compound  system  theory  remark  result
low-cristobalite SiO<sub>2</sub> (101) facet terminated by single silanols at 4.9/nm²  surface Si atom (bonded to 3 O, and to O of the adsorbate; 1.4 Å below the adsorbate-free surface's top heavy atom) beside adsorbed atomic O, surface coverage 0.61 nm⁻²  r²SCAN on r²SCAN+rVV10 geometries  at best metastable, as a reacted form is lower; a bond of the surface opens  initial-state Bader charge of Si (no core hole) 3.21 e; final-state partial charge on Si from Bader analysis, including the charge of the core hole 3.46 e
Si(100)-(2×1) with two H atoms per dimer, one at each end  surface Si atom (bonded to H and 2 Si, and to Br of the adsorbate; level with the adsorbate-free surface's top heavy atom; one of 2 alike) beside reacted Br2 (split into 2 × Br (on Si)), surface coverage 0.85 nm⁻²  r²SCAN on r²SCAN+rVV10 geometries  other products may be lower  initial-state Bader charge of Si (no core hole) 1.05 e; final-state partial charge on Si from Bader analysis, including the charge of the core hole -0.03 e; range of initial-state Si 2p3/2 core-level shifts among like atoms (max − min) 0.13 eV